DFT results

Ta2Pt (I4/mcm); r2SCAN meta-GGA; ρ$_{0λ}$ along c 13.32 10⁻¹⁶ Ω m²
Al$_2$CuRhTi$_2$ (#187); r2SCAN meta-GGA; ρ$_{0λ}$ along c 5.329 10⁻¹⁶ Ω m²
Mo$_2$Nb (#129); r2SCAN meta-GGA; ρ$_{0λ}$ along c 10.84 10⁻¹⁶ Ω m²
AuNb$_2$ (#140); r2SCAN meta-GGA; ρ$_{0λ}$ along c 11.63 10⁻¹⁶ Ω m²